{"formula": "chalcopyrite AgInSe2", "sg": "I-42d", "case": "Na substituting for Ag, 1 in 8", "xc": "SCAN+rVV10", "remark": "doubtful: it includes the strain energy of another functional's geometry", "substitution energy [eV]": -1.8}
{"formula": "Cl₆In₂NaSc", "sg": "R3, rhombohedral", "case": "point defect Hg_{In} (site 2 of 2), 1 in 8", "xc": "r²SCAN", "substitution energy [eV]": 1.7}
{"formula": "CsH2I", "sg": "Pmmn", "case": "S substituting for I, 1 in 8", "xc": "PBEsol+D3(BJ)", "remark": "doubtful: it includes the strain energy of another functional's geometry", "substitution energy [eV]": 2.9}
{"formula": "ordered AgInSe₁.₅Te₀.₅", "sg": "C2, monoclinic", "case": "point defect Br_{Te}, 1 in 4", "xc": "LDA", "remark": "doubtful: it includes the strain energy of another functional's geometry", "substitution energy [eV]": -0.2}
{"formula": "AuLa₂Pd₄Sb₃", "sg": "C222, orthorhombic", "case": "point defect Bi_{Sb} (4-fold site), 1 in 9", "xc": "MS0", "remark": "doubtful: it includes the strain energy of another functional's geometry", "substitution energy [eV]": 0.7}
{"formula": "AuGaZr₆", "sg": "Pm-3, cubic", "case": "point defect Si_{Ga}, 1 in 4", "xc": "r2SCAN+SOC", "substitution energy [eV]": -0.2}
{"formula": "Pd₅V₃", "sg": "Cmmm, orthorhombic", "case": "point defect Nb_{V} (next to 8 Pd and 4 V), 1 in 12", "xc": "PET-OMat-S (machine-learned potential)", "substitution energy [eV]": 0.0}
{"formula": "InNa₅S₄", "sg": "P2₁/m, monoclinic", "case": "point defect Al_{In}, 1 in 4", "xc": "PBEsol", "substitution energy [eV]": -1.3}
{"formula": "B11 AgTi", "sg": "P4/nmm, tetragonal", "case": "point defect Cd_{Ag}, 1 in 16", "xc": "r²SCAN", "substitution energy [eV]": -0.1}
{"formula": "In2GaSe3", "sg": "C2/m", "case": "Si substituting for Ga, 1 in 6", "xc": "rVV10", "substitution energy [eV]": 1.4}
{"formula": "half-Heusler GePtTi", "case": "point defect Na_{Ti}, 1 in 8", "xc": "LDA", "remark": "doubtful: it includes the strain energy of another functional's geometry", "substitution energy [eV]": 3.3}
{"formula": "In2Ge2O7", "sg": "Fd-3m", "case": "Sc substituting for In, 1 in 8", "xc": "r²SCAN", "substitution energy [eV]": -5.0}
{"formula": "HfNTi", "sg": "P3m1, trigonal", "case": "point defect C_{N}, 1 in 9", "xc": "HSE06", "substitution energy [eV]": 1.8}
{"formula": "wolframite-type indium niobate", "case": "point defect Si_{In}, 1 in 4", "xc": "r²SCAN", "substitution energy [eV]": 0.2}
{"formula": "Cs2RbAlCl6", "sg": "Fm-3m", "case": "Ba substituting for Rb, 1 in 4", "xc": "r²SCAN", "substitution energy [eV]": 1.1}
{"formula": "S₂SeSiY₄", "sg": "P2/m, monoclinic", "case": "point defect Lu_{Y} (next to 3 S, 1 Se and 2 Si), 1 in 16", "xc": "HSE06", "substitution energy [eV]": 0.3}
{"formula": "ordered Bi₂S₀.₅Te₂.₅", "sg": "P1, triclinic", "case": "point defect Cd_{Bi} (site 4 of 4), 1 in 12", "xc": "rVV10", "substitution energy [eV]": 0.4}
{"formula": "Cr3Si-type GeV₃", "case": "point defect Re_{V}, 1 in 24", "xc": "r2SCAN-L", "remark": "doubtful: it includes the strain energy of another functional's geometry", "substitution energy [eV]": -0.3}
{"formula": "Pt₃Zr₅", "sg": "P6₃/mcm, hexagonal", "case": "point defect Nb_{Zr} (8-fold site), 1 in 20", "xc": "MS-PBEl", "remark": "doubtful: it includes the strain energy of another functional's geometry", "substitution energy [eV]": 0.2}
{"formula": "MoPt₂Si₃", "sg": "Pmc2₁, orthorhombic", "case": "point defect Pd_{Pt} (10-fold site), 1 in 8", "xc": "r²SCAN", "substitution energy [eV]": 0.3}
{"formula": "Nb₃O₁₀Sr₄", "sg": "I4/mmm, tetragonal", "case": "point defect Ba_{Sr} (9-fold site), 1 in 8", "xc": "r2SCAN-L", "remark": "doubtful: it includes the strain energy of another functional's geometry", "substitution energy [eV]": 0.1}
{"formula": "Y6AsSe5", "sg": "C2/m", "case": "N substituting for Se (site 2 of 3), 1 in 15", "xc": "BEEF-vdW", "remark": "doubtful: it includes the strain energy of another functional's geometry", "substitution energy [eV]": 0.5}
{"formula": "Cd₂HgSe₂Te", "sg": "Imm2, orthorhombic", "case": "point defect S_{Te}, 1 in 5", "xc": "r²SCAN", "substitution energy [eV]": -0.3}
{"formula": "Cu₅Sb", "sg": "C2/m, monoclinic", "case": "point defect As_{Sb}, 1 in 6", "xc": "HSE06", "remark": "doubtful: it includes the strain energy of another functional's geometry", "substitution energy [eV]": 0.0}
{"formula": "Ge₃Ti₅", "sg": "P6₃/mcm, hexagonal", "case": "vanadium-for-Ge substitution, 1 in 12", "xc": "HSE06", "substitution energy [eV]": 2.7}
{"formula": "Ba₂F₄O₃W", "sg": "Cc, monoclinic", "case": "point defect Br_{O} (site 3 of 3), 1 in 12", "xc": "optB88-vdW", "remark": "doubtful: it includes the strain energy of another functional's geometry", "substitution energy [eV]": 5.3}
{"formula": "beta-selenium dioxide", "case": "point defect Ir_{Se} (site 2 of 2), 1 in 8", "xc": "LDA", "remark": "doubtful: it includes the strain energy of another functional's geometry", "substitution energy [eV]": 2.7}
{"formula": "TiSiC2", "sg": "P3m1", "case": "Ga substituting for Si, 1 in 9", "xc": "AM05", "remark": "doubtful: it includes the strain energy of another functional's geometry", "substitution energy [eV]": 2.1}
{"formula": "In₃Te₄", "sg": "R-3m, rhombohedral", "case": "point defect Sn_{In} (site 1 of 2), 1 in 12", "xc": "LDA", "remark": "doubtful: it includes the strain energy of another functional's geometry", "substitution energy [eV]": 0.1}
{"formula": "Ag₂La₅Sb", "sg": "I4/mcm, tetragonal", "case": "point defect Li_{Ag}, 1 in 8", "xc": "HSE06", "substitution energy [eV]": 0.8}
{"formula": "ordered Ga₀.₇₅Al₀.₂₅P₀.₂₅As₀.₇₅", "sg": "Pc, monoclinic", "case": "point defect Be_{Al}, 1 in 4", "xc": "WC", "remark": "doubtful: it includes the strain energy of another functional's geometry", "substitution energy [eV]": 0.7}
{"formula": "Ag₄Ge₂HgS₇", "sg": "Cc, monoclinic", "case": "point defect Cu_{Ag} (site 2 of 4), 1 in 8", "xc": "r²SCAN", "substitution energy [eV]": -0.3}